Computed values

| crystal | space group | system | lab value | theory | remark | result |
|---|---|---|---|---|---|---|
| Zr₃Pt₄ | R-3 | substitutional aluminum impurity at the platinum site (site 1 of 3), 1 in 16 | - | DFT-r2SCAN | - | ΔE_sub 1.4 eV |
| Hf₂NiCu₃Ga₂ | P3m1 | (11-20)-oriented surface, 6.2 Å film | - | DFT-r2SCAN | - | DOS near EF (about ±0.2 eV) 0.732 states/eV per atom |
| TaNbO₅ | Cc | - | - | DFT (LDA) | - | theoretical widest gap in the density of states around EF 2.808 eV; theoretical highest occupied to lowest unoccupied eigenvalue gap 2.808 eV |
| Fe₂PtNi | R-3m | (10-10)-oriented surface, 4.5 Å film | - | DFT-PBEsol | - | surface energy γ 2.2 J m⁻² |
| Rh7Al3 | C2/m | (100) surface, 12.8 Å film | - | r2SCAN-L | - | DOS near EF (about ±0.2 eV) 0.993 states/eV per atom |
| CrB-type tungsten monoboride | - | - | a = 3.19 Å (oC8, on the paper's own axes), density 15.73 g/cm³ (orthorhombic high-temperature form) | DFT-r2SCAN | - | a-axis length 3.161 Å; b 8.450 Å; unit-cell parameter c 3.098 Å; theoretical density 15.62 g/cm3; average nearest-neighbor distance 2.094 Å; min. internuclear distance 1.865 Å |
| ordered Mg₀.₅Zn₀.₅S₀.₆₂₅Te₀.₃₇₅ | P3m1 | substitutional arsenic impurity at the tellurium site (site 3 of 3), 1 in 9 | - | DFT-PBEsol | - | ΔE_sub 1.0 eV |
| ScPdIn2 | - | (001) film, about 11 Å thick (on the ordered crystal's own axes), with Mg for the outermost In | - | DFT-HSE06 | - | E_vac − EF 3.4 eV |
| Nb₂MoNi | P4/mmm | (110)-oriented surface, 6.8 Å film | - | DFT-PBEsol | - | theoretical band gap 0.0 eV |
| Pd₂Cu₂Sn | C2/m | - | - | DFT-PBEsol | without LO-TO splitting | maximum zone-center phonon frequency (no LO-TO splitting) 206 cm-1 |
| Au₃Zn₁₃ | Amm2 | neutral interstitial nitrogen atom, 32-atom cell | - | r2SCAN+SOC | - | DOS near EF (about ±0.4 eV) 0.250 states/eV per atom |
| Ga6Sn | P4/nbm | - | - | HSE03 | - | theoretical band gap 0.0 eV |
| Ti2AlC | R3m | - | - | r2SCAN+D3(BJ)-ATM | - | DOS near EF (about ±0.2 eV) 0.338 states/eV per atom; Fermi-surface average of vF 4.332 10⁵ m/s |
| La2Rh2Au | P4/mbm | (100) surface, 3.7 Å film | - | r2SCAN+D3(BJ) | - | E_vac − EF 2.7 eV |
| TlCl₂Br | Cm | - | - | r2SCAN-L | - | electron effective mass 0.57 m₀ |
| LaInZnSe3 | P21/m | - | - | MACE-MPA-0 (machine-learned potential) | - | mean atomic volume 31 A^3/atom |